Within DFT (PBEsol), B4P2AsSb in Amm2, no. 38 is found to have a ΔEf of -0.03 eV per atom. Within DFT (PBEsol), CdPb3Sn2S6 in Pm, no. 6 (at 3 GPa) is found to have an atomic volume of 23.0 Å^3/atom. Within DFT (PBEsol), Ge7C in Pmm2 is found to have an atomic volume of 19.7 Å^3/atom. Hf2S4Br3Cl in P1, no. 1 was studied in r2SCAN+D3(BJ) (remark: doubtful), where its conduction-band effective mass equals 2.50 m0. BeCdSi2P4 in I-4, no. 82 was studied in PET-MAD-S 1.6 (machine-learned potential), where its second-order elastic constant C44 equals 64.00 GPa, its Poisson's ratio from the Hill-averaged bulk and shear moduli equals 0.254, its polycrystalline longitudinal elastic wave velocity vl equals 6.790 km/s, its polycrystalline transverse sound velocity equals 3.897 km/s and its Debye temperature from elastic constants equals 483.1 K. Sc2HfO in Cmmm, no. 65 was studied in SevenNet-0 (machine-learned potential), where its bulk modulus B0 equals 130 GPa. Within DFT (PBEsol), Li3SbSeS3 in Cm, no. 8 is found to have a total (electronic + ionic) dielectric constant of 7.5. HfGeN2O in I4mm, no. 107 was studied in DFT (PBEsol), where its Hill shear modulus equals 33.99 GPa, its isotropic Young's modulus in the Voigt–Reuss–Hill (VRH) scheme equals 94.77 GPa, its second-order elastic constant C11 equals 168.8 GPa, its second-order elastic constant C12 equals 160.9 GPa, its second-order elastic constant C13 equals 97.42 GPa and its second-order elastic constant C33 equals 301.7 GPa.